| crystal | system | theory | mean Zr-O bond length [Å] | shortest intermolecular C-H contact [Å] | shortest intermolecular H-H contact [Å] | shortest intermolecular O-H contact [Å] |
|---|---|---|---|---|---|---|
| solid Zr(C11H19O4)2(OtBu)2 (C11H19O4 has SMILES CC(C)(C)OC(=O)C=C([O-])OC(C)(C)C) | molecular crystal, space group P-1, 4 formula units per primitive cell, an ordered model of a disordered crystal | rev-vdW-DF2 | 2.100 | 2.70 | 2.15 | 2.46 |